GGA-PBEsol run on NbAu2 in P6/mmm, Ge substituting for Au, 1 in 18 finished: substitution energy = 0.84 eV
AM05 run on CaMgGa3 intermetallic in I-4m2, tetragonal, (100) facet, film thickness 8.5 Å (remark: doubtful) finished: density of states within about 0.2 eV of the Fermi level = 0.380 states/eV per atom
MS-B86bl run on CdCaPH in P63mc, hexagonal, point defect Sc(Ca), 1 out of 8 (remark: doubtful) finished: substitution energy = 1.42 eV
r²SCAN run on Mn3ZnC (manganese zinc carbide) in Pm-3m, cubic, point defect P(C), doped with 14.3% phosphorus finished: density of states within about 0.4 eV of the Fermi level = 0.600 states/eV per atom, spin polarisation near the Fermi level = -4.58 %, net spin moment of the cell = 60.69 μB, largest spin moment on one atom = 3.051 μB